DFT results

Rh3PtGa2 (#10), biaxially strained by +3% in the (001) plane by AM05 → density of electronic states g(E) within roughly 0.2 eV on either side of the Fermi level 0.764 states/eV per atom
Pt4Pd3Al (#139) by DFT (r2SCAN) → wavenumber of the lowest-lying optical phonon at the Brillouin zone centre (negative if imaginary) 72.55 1/cm